Simulation summary

Task: estimate the LC-ωPBE-D3(BJ)/SMD//B3LYP-D4 result for the SiF3-Si(SiH3)3 + HO2⁻ reaction in water (Si–Si bond oxidation, silicon cluster model) (microsolvated by 3 additional H2O, c(etchant) = 1 mol/L, oxidation in multiple steps) (remark: this method missed its lab check; no saddle was found, so a constrained structure stands in for it).
Answer: Gibbs energy of the first transition state relative to the separated reactants (Si-O forms, 25 °C) 24.6 kJ/mol

Q: What does r2SCAN+rVV10 give for initially clean Al(111) after adsorption of 3.6 S atoms per nm² (surface area of 0.83 nm² per cell) (remark: this method missed its lab check on level shifts)?
A: The work function is 4.57 eV and the change in work function from the unmodified surface is 0.38 eV.

Q: What does transition-state theory on rev-vdW-DF2//r2SCAN+rVV10 give for the reaction SiH3CH3(g) → SiH2CH3* + H* (dissociative adsorption) at the two atoms of one dimer (bare Ge and bare Ge) on clean Si0.75Ge0.25(001)-(2×1) at the in-plane lattice constant of Si (−1.0% strain) (A = 2.36 nm² per surface cell) (remark: r2SCAN+rVV10 missed its lab check on barriers; one random arrangement of the alloy)?
A: The log10 of the rate of crossing the barrier in s⁻¹ (from the gas at 1 Torr, per free site, 400 °C) is -0.3, the log10 of the rate of crossing the barrier in s⁻¹ (from the gas at 1 Torr, per free site, 600 °C) is 0.3, the log10 of the rate of crossing the barrier in s⁻¹ (from the gas at 1 Torr, per free site, 800 °C) is 0.7, the log10 of the rate of crossing the barrier in s⁻¹ (from the gas at 1 Torr, per free site, 1000 °C) is 1.0, the log10 of the rate constant of crossing the barrier in s⁻¹ (from the adsorbed state, 400 °C) is 7.1 and the log10 of the rate constant of crossing the barrier in s⁻¹ (from the adsorbed state, 600 °C) is 8.3.

Task: estimate the r2SCAN + Landauer transport result for the Σ9 (111)/(-1-15)[1-10] asymmetric tilt grain boundary in CsCl-type RuAl (remark: this method missed its lab check on pure metals' clean boundaries; may not be converged).
Answer: specific resistance 1.39 fΩ m², mean electron reflection probability (incident from the (111) grain) 66.3 %, mean electron reflection probability (incident from the (-1-15) grain) 63.9 % and Landauer conductance per area 0.4683 ×10¹⁵ S/m²

Q: What does r2SCAN+rVV10//rev-vdW-DF2 give for the reaction CH2C(CH)C(CH2)O* + O* → CH2C(C)C(CH2)O* + OH* on Ru(10-11) (remark: not checked against measurements)?
A: The reaction energy (each species adsorbed separately) is 0.10 eV.

Task: estimate the PBE0-D3(BJ)//ωB97X-D3(BJ) result for the gas-phase dissociation P(vinyl) → P + C2H3 (remark: not checked against measurements).
Answer: bond dissociation energy at 0 K 3.64 eV

Q: What does r2SCAN+rVV10 give for O3 adsorbed on amorphous SiO2 with 4.1 F per nm² (coverage 0.69 per nm², intact) (remark: one small patch, and a learned potential made the glass; the surface is metastable, as it has a lower form)?
A: The deformation energy of the surface is 0.01 eV, the deformation energy of the adsorbate is 0.00 eV, the interaction energy of the deformed adsorbate and surface is -0.39 eV, the nonlocal dispersion term of the adsorption energy is -0.22 eV, the zero-point energy change on adsorption is 0.03 eV and the highest harmonic wavenumber of the adsorbate is 1235 cm-1.

Q: What does optB88-vdW//r2SCAN+rVV10 give for the reaction MoCl5 → MoCl4* + Cl* at a full inhibitor layer of aniline (bound by aniline → C6H6N* + ½ H2; 4.5 per nm²), less one molecule per cell, on pristine (100) surface of TiN (A = 1.78 nm² per cell) (remark: not checked against measurements)?
A: The reaction energy (from the separated reactants to the adsorbed products) is -4.19 eV.

Q: What does a collision-limit estimate on PBE0-D3(BJ) give for the gas-phase reaction InH2(NEtMe) → InH(NEtMe) + H (remark: not checked against measurements)?
A: The log10 of an upper bound on the high-pressure rate constant in s⁻¹ (200 °C) is -14.9, the log10 of an upper bound on the high-pressure rate constant in s⁻¹ (300 °C) is -9.4 and the log10 of an upper bound on the high-pressure rate constant in s⁻¹ (400 °C) is -5.5.

Q: What does LAK on r2SCAN geometries give for an O atom (bonded to 1 In, 2 Ga and 1 Zn; to 1 In, 1 Ga and 1 Zn without the defect; 3.87 Å from the defect) at interstitial H (charge -1; as a hydroxyl; nearest metals Ga at 2.3 Å, Zn at 2.6 Å, Ga at 2.7 Å, Zn at 2.9 Å and Zn at 3.3 Å) in amorphous mixed oxide of indium, gallium and zinc in the atomic proportions 1:3:2 (remark: such values missed their lab check; a learned potential made the glass; metals trap two of the electrons, and in HSE06 such forms are almost never as stable as charge +1)?
A: The quadrupole coupling C_Q of ¹⁷O is 2.46 MHz.

Task: estimate the r2SCAN meta-GGA result for a Zn atom (bonded to 4 O at 1.94 to 2.02 Å) (the 3rd highest in coupling of 3 such) in amorphous In-Zn oxide (In:Zn = 1:3) (defect-free, quenched sample 4) (remark: such values missed their lab check; a learned potential made the glass).
Answer: quadrupole coupling C_Q of ⁶⁷Zn 14.2 MHz and field-gradient asymmetry η 0.86

Q: What does r2SCAN+rVV10 give for SF6 adsorbed on the amorphous InGaZnO4 surface carrying 6.9 OH per square nanometre (undissociated, 0.86 molecules/nm²) (remark: one small patch, and a learned potential made the glass; the surface is metastable, as it has a lower form)?
A: The net Bader charge on the adsorbate is -0.04 e and the vacuum level shift on adsorption is -0.05 eV.

Q: What does ωB97M-V//ωB97X-D3(BJ) give for the gas-phase dissociation Rh(acac)(CO)⁺ → Rh(acac)⁺ + CO (acac: acetylacetonato) (remark: not checked against measurements)?
A: The dissociation energy at 0 K is 1.54 eV.

Q: What does optB88-vdW//r2SCAN+rVV10 give for the reaction Mo(CO)6 → Mo(CO)5* + CO* on bare Pt(111) (1.07 nm² cell) (remark: not checked against measurements; its electronic state is in doubt)?
A: The reaction energy (from the separated reactants to the adsorbed products, with the surface annealed) is -3.11 eV.

Task: estimate the harmonic transition-state theory on optB88-vdW//rev-vdW-DF2 result for the reaction of adsorbed Al(CH3)2 with adsorbed Ti(CH3)Cl3 to give adsorbed Al(CH3)2Cl and adsorbed Ti(CH3)Cl2 on Al-terminated γ-TiAl(110) (remark: the same calculation in rev-vdW-DF2 missed its lab check on barriers; only an estimate, as no saddle converged).
Answer: log10 of the forward rate constant in s⁻¹ (200 °C, per site at unit coverages) 7.5, log10 of the forward rate constant in s⁻¹ (300 °C, per site at unit coverages) 8.3, log10 of the forward rate constant in s⁻¹ (400 °C, per site at unit coverages) 8.8 and log10 of the backward rate constant in s⁻¹ (300 °C, per site at unit coverages) 9.6

Q: What does HSE06 on r2SCAN geometries give for an O atom (of a hydroxyl; neighbours Ga at 1.96 Å (which has 4 O), In at 2.28 Å (5 O), In at 2.35 Å (5 O); H at 0.972 Å; 0.97 Å from the defect) at interstitial H (charge +1; as a hydroxyl; nearest metals Ga at 2.4 Å, In at 2.7 Å, In at 2.7 Å, Ga at 2.9 Å and Ga at 3.1 Å) in amorphous mixed oxide of indium, gallium and zinc in the atomic proportions 4:1:1 (remark: such values missed their lab check; a learned potential made the glass)?
A: The quadrupole coupling C_Q of ¹⁷O is -6.11 MHz and the field-gradient asymmetry η is 0.81.

Task: estimate the HSE06 on r2SCAN geometries result for a Ga atom (bonded to 4 O; 3.86 Å from the defect) at interstitial H (charge -1; as H on metal; nearest metals Ga at 1.6 Å, Zn at 2.0 Å, In at 2.7 Å, Zn at 3.0 Å and Zn at 3.3 Å) in amorphous mixed oxide of indium, gallium and zinc in the atomic proportions 4:2:3 (remark: such values missed their lab check; a learned potential made the glass; usually not the lowest form at this charge).
Answer: quadrupole coupling C_Q of ⁷¹Ga 10.3 MHz

Task: estimate the HSE06-D3(BJ)//r2SCAN+rVV10 with a ωB97M-V cluster correction result for the reaction Cl* + H* → HCl(g) (recombinative desorption) at the two atoms of one dimer (Si-Cl and Si-H) on H-terminated Si(001)-(2×1) apart from the reaction site, with one Ge atom in the nearest equivalent top-layer site not bonded to the reaction site (A = 2.36 nm² per surface cell) (remark: r2SCAN+rVV10 missed its lab check on barriers; a lower path may exist; no saddle was found).
Answer: activation barrier 3.12 eV

Q: What does r2SCAN+rVV10 give for one He atom in glassy Al3O3N (solute at rest in its lowest-energy site in one amorphous cell, centred 2.24 Å from the nearest atom of the solute-free host, minimum solute–host separation r(He–O) = 2.32 Å) (remark: a learned potential made the glass)?
A: The harmonic wavenumber of the guest with the glass held still (highest mode) is 500 cm-1, the harmonic wavenumber of the guest with the glass held still (2nd highest mode) is 240 cm-1 and the harmonic wavenumber of the guest with the glass held still (3rd highest mode) is 180 cm-1.

Q: What does PBE0-D3(BJ)//ωB97X-D3(BJ) give for the gas-phase ion-pair formation e⁻ + SiI(NMe2)3 → Si(NMe2)3⁺ + I⁻ + e⁻ (remark: not checked against measurements)?
A: The thermochemical threshold energy at 0 K is 5.57 eV.

Task: estimate the harmonic transition-state theory on RPBE//rev-vdW-DF2 result for MoBr2* dissociation to MoBr* + Br* at the (111) surface of molybdenum (remark: the saddle is mainly another motion than the bond's breaking).
Answer: log10 of the forward rate constant in s⁻¹ (200 °C) 8.5, log10 of the forward rate constant in s⁻¹ (300 °C) 9.2, log10 of the forward rate constant in s⁻¹ (400 °C) 9.7 and log10 of the backward rate constant in s⁻¹ (300 °C, per site at unit coverages) 8.0

Q: What does HSE06-D3(BJ)//r2SCAN+rVV10 give for the reaction Al (adatom) + Si (top layer) → Al (top layer) + Si (adatom) (incorporation of an adatom) on clean Si(001)-2×1 at an in-plane strain of −1.5% (A = 2.29 nm² per surface cell) (remark: not checked against measurements)?
A: The incorporation energy (negative if favourable) is 0.04 eV.

Task: estimate the r2SCAN meta-GGA result for the complex formed by an As-for-Si substitution and an O interstitial in 4H-silicon carbide in P63mc (4H polytype, charge -1, Cs symmetry, atom: the defect's O, with 3 Si as neighbours).
Answer: on-site force constant (stiffest axis, with all other atoms held) 31.7 eV/Å², on-site force constant (middle axis, with all other atoms held) 31.0 eV/Å² and on-site force constant (softest axis, with all other atoms held) 15.6 eV/Å²

Q: What does r2SCAN+rVV10 give for an N atom (in C9H17HfN2; bonded to 2 C and Hf; accepting an H bond from N; one of 2 alike) of the adsorbed product of the step N-H* + HfCp(NMe2)3 → N-Hf(C5H5)(NMe2)2* + HNMe2 on β-Si3N4(0001) with 6.0 NH2 and 6.0 NH per nm² (coverage 0.67 per nm²) (remark: the product may have lower forms)?
A: The shortest bond length N-C is 1.45 Å, the longest bond length N-C is 1.46 Å, the bond length N-Hf is 2.07 Å, the hydrogen-bond length from H to its acceptor (accepted from N) is 2.20 Å and the height above the adsorbate-free surface's top heavy atom is 2.5 Å.